Formula & Space group & System & Functional & Remark & Result \\
\hline
OsHCl$_{6}$ & No. 12 & Ir$_\text{Os}$, 1 out of 4 & r2SCAN+rVV10 & - & substitutional energy 0.6 eV \\
Cd$_{2}$Hg$_{2}$STe$_{3}$ & No. 8 & (010) surface plane, t$_{film}$ = 11.2 Å & r²SCAN & - & average nearest-neighbor distance 2.665 angstrom; film thickness (nucleus to nucleus) 9.692 angstrom; shortest interatomic distance d$_{min}$ 2.475 angstrom \\
BaSi$_{2}$ & No. 191 & neutral Ba$_\text{i}$, supercell of 36 atoms & r²SCAN & - & DOS within ~0.4 eV of E$_{F}$ 0.457 states/eV per atom \\
SnBiSe$_{3}$ & No. 11 & (010) surface plane, t$_{film}$ = 8.1 Å & WC & - & electron affinity 4.0 eV \\
Y$_{4}$P$_{4}$TeSe$_{3}$ & No. 8 & - & GGA-PBEsol & - & crystallographic density D$_{x}$ 5.535 g/cm³; average nearest-neighbor distance 2.692 angstrom; cell length a 7.713 angstrom; b-axis lattice constant 7.535 angstrom; c lattice constant 9.423 angstrom; β (conventional cell) 112.4 ° \\
Pt$_{2}$Al & No. 62 & - & r²SCAN & - & atomic volume 15 Å³ per atom \\
WRh$_{2}$Al & No. 123 & - & r2SCAN+D3(BJ)-ATM & - & DOS within ~0.4 eV of E$_{F}$ 0.345 states/eV per atom \\
SrAuBi & P63/mmc & Se substituting for Bi, 1 in 8 & GGA-PBEsol & doubtful & substitutional energy -0.4 eV \\
Cs$_{2}$SnBrI$_{3}$ & No. 71 & (100) surface plane, t$_{film}$ = 5.8 Å & HSE & - & electron affinity 2.8 eV \\
InGa$_{6}$Sb$_{7}$ & No. 1 & neutral Sb$_\text{i}$, supercell of 28 atoms & HSE & - & calculated largest energy gap near the Fermi level 0.469 eV; calculated HOMO-LUMO energy gap ΔE$_{HL}$ 0.000 eV \\
Co3Se4O10Cl2 & C2/m & Cu substituting for Co (site 2 of 2), 1 in 6 & MVS & - & net spin magnetisation per cell 16 μB; largest atomic spin magnetic moment 2.772 μB \\
NbRh & No. 51 & (110) surface plane, t$_{film}$ = 7.8 Å & r2SCAN+rVV10 & - & vacuum work function 4.1 eV \\
FrTe & No. 55 & Sb$_\text{Te}$, 1 out of 16 & mTASK & - & net spin magnetisation per cell 1.003 μB; largest atomic spin magnetic moment 0.320 μB \\
FePdNi & No. 107 & - & PBEsol+SOC & - & net spin moment 1.2 μB per atom \\
WCrB$_{2}$ & No. 109 & (100) surface plane, t$_{film}$ = 6.0 Å & HSE & - & DOS within ~0.2 eV of E$_{F}$ 0.333 states/eV per atom \\
Nb$_{2}$CrMo$_{3}$ & No. 166 & - & GGA-PBEsol & - & atomic volume 16 Å³ per atom \\